| Compound | Space group | System | Functional | Remark | Result |
|---|---|---|---|---|---|
| W | Im-3m | ordered alloy with Al on 1 of 16 W sites, neutral W15Al cell of symmetry Pm-3m, in tension along [100], other stresses relaxed | r²SCAN | - | relative change in volume ΔV/V0 under 15% tensile strain 4.6 %; relative change in volume ΔV/V0 under 17.5% tensile strain 4.7 % |
| TiO2 | P42/mnm, tetragonal | rutile-type, [100] uniaxial tension, all other stress components relaxed | r²SCAN | past the first instability in r2SCAN | relative change in volume ΔV/V0 under 17.5% tensile strain 5.8 %; relative change in volume ΔV/V0 under 20% tensile strain 7.0 %; relative change in volume ΔV/V0 under 22.5% tensile strain 8.3 %; relative change in volume ΔV/V0 under 25% tensile strain 9.6 %; relative change in volume ΔV/V0 under 27.5% tensile strain 11.2 %; relative change in volume ΔV/V0 under 30% tensile strain 12.8 % |
| CdSe | P63mc, hexagonal | B4 structure, fully relaxed (pure) shear in the (0001)[1-100] system | r²SCAN | - | change in volume when sheared to 1.4% strain 0.0 %; change in volume when sheared to 3.5% strain -0.1 %; change in volume when sheared to 7% strain -0.2 %; change in volume when sheared to 10.5% strain -0.5 %; change in volume when sheared to 14% strain -0.9 %; change in volume when sheared to 17.5% strain -1.5 % |
| Ru | Fm-3m, cubic | [11-2] shear on (111) at fixed hydrostatic p = 4 GPa, other σij relaxed, σ and ε taken with respect to the unsheared state at p | r²SCAN | past the first instability in r2SCAN | change in volume when sheared to 10.5% strain 0.4 %; change in volume when sheared to 14% strain 0.7 %; change in volume when sheared to 17.5% strain 1.1 %; change in volume when sheared to 21% strain 1.5 %; change in volume when sheared to 24.5% strain 1.9 % |